Calculated properties

- monoclinic Al3N2P in Cm, no. 8, neutral nitrogen vacancy (site 4 of 4), supercell size: 36 atoms: SOGGA M_tot per cell 0.920 Bohr magnetons, largest local magnetic moment (spin contribution) 0.054 Bohr magnetons
- hexagonal Ca3AsP2 in P-62m, no. 189, silicon substituting for arsenic, substituted fraction x = 1/6: PBEsol+SOC (remark: doubtful) M_tot per cell 0.437 Bohr magnetons, largest local magnetic moment (spin contribution) 0.050 Bohr magnetons
- tetragonal tribarium silicate (Ba3SiO5) in I4/mcm, no. 140, lithium substituting for silicon, substituted fraction x = 1/4: mBEEF M_tot per cell 3 Bohr magnetons, largest local magnetic moment (spin contribution) 0.444 Bohr magnetons
- tetragonal TiV2MoO10 in P4, no. 75, neutral vanadium vacancy, supercell size: 28 atoms: r2SCAN+rVV10 M_tot per cell 1 Bohr magnetons
- zircon-type scandium orthovanadate in I41/amd, no. 141, iron substituting for vanadium, 25% Fe doping: LDA+U M_tot per cell 2.998 Bohr magnetons, largest local magnetic moment (spin contribution) 2.429 Bohr magnetons
- Ga7AlP8 in Pm, neutral H interstitial, 32-atom cell: PBEsol+D3(BJ) (remark: doubtful: the moment doesn't fit the electron count, so bands are partly filled on this k-mesh) M_tot per cell 0.853 Bohr magnetons, largest local magnetic moment (spin contribution) 0.095 Bohr magnetons
- TlCr5S8 in C2/m, neutral S vacancy (site 1 of 4), 28-atom cell: r2SCAN+rVV10 (remark: not the ground state) M_tot per cell 32 Bohr magnetons, largest local magnetic moment (spin contribution) 3.211 Bohr magnetons
- Cs2GeAs2 in Ibam, Te substituting for As, 1 in 12: DFT (PBEsol) M_tot per cell 1 Bohr magnetons, largest local magnetic moment (spin contribution) 0.086 Bohr magnetons
- Ca2NiWO6 in P21/c, N substituting for O (site 3 of 3), 1 in 24: WC M_tot per cell 7.002 Bohr magnetons, largest local magnetic moment (spin contribution) 1.541 Bohr magnetons
- monoclinic Ag2HgGeSe2Te2 in C2, no. 5, nickel substituting for silver, substituted fraction x = 1/8: N12 (remark: doubtful) M_tot per cell 0.188 Bohr magnetons, largest local magnetic moment (spin contribution) 0.133 Bohr magnetons
- wurtzite-stannite CZSiS, iodine substituting for sulfur (site 1 of 3), 6.25% I doping: r2SCAN+D3(BJ)-ATM M_tot per cell 1 Bohr magnetons, largest local magnetic moment (spin contribution) 0.209 Bohr magnetons
- Heusler LiRhGa2, iron substituting for rhodium, substituted fraction x = 1/8: DFT (PBEsol) (remark: doubtful) M_tot per cell 1.339 Bohr magnetons